We ran PBE+D3(BJ) on antimony on the tellurium site ($\mathrm{Sb_{Te}}$) (site 2 of 3) in trigonal Pt$_4$S$_2$Se$_3$Te$_3$ [P3m1, #156] (1 out of 9) and found that its a-axis length is 3.840 Å, its c is 19.25 Å, its mean distance between the dopant and its 3 nearest neighbours is 2.619 Å and its ΔV$_{atom}$/V$_{atom}$ is -0.168 %.
When germanium on the bismuth site ($\mathrm{Ge_{Bi}}$) in monoclinic In$_2$Al$_2$P$_3$Bi [Pm, #6] (1 out of 4) is calculated with HSE03, the calculated HOMO-LUMO energy gap ΔE$_{HL}$ is 0.000 eV.